DFT results

Pd5Au4Ag2 in P-1, (010) surface, 14.5 Å film by HSE06 hybrid DFT → work function 5.01 eV
Y₂Zr₂N₃(001) slab in #12, d_slab = 16.6 Å by r2SCAN meta-GGA → work function 3.60 eV
ScTiIr(101̄0) slab in #189, d_slab = 15.0 Å by r2SCAN meta-GGA → work function 3.34 eV
V₅GaAl₂(100) slab in #139, d_slab = 3.7 Å by r2SCAN+SOC → work function 4.43 eV